formula & system & functional & result \\
\hline
gaseous LaCl3(SMe2)⁻ & doublet, anion of: trichloro(dimethyl sulfide)lanthanum & ωB97X-D3(BJ) & shortest La-Cl distance (center to ligand) 2.692 Å; longest La-Cl distance (center to ligand) 2.704 Å; La-S distance 3.031 Å; smallest Cl-La-Cl angle 110 degrees; largest Cl-La-Cl angle 118 degrees; smallest Cl-La-S angle 74 degrees \\
gaseous LaCl2I⁺ & doublet, cation of: dichloroiodolanthanum & ωB97X-D3(BJ) & shortest La-Cl distance (center to ligand) 2.500 Å; longest La-Cl distance (center to ligand) 2.590 Å; La-I distance 3.019 Å; Cl-La-Cl angle 111 degrees; smallest Cl-La-I angle 64 degrees; largest Cl-La-I angle 107 degrees \\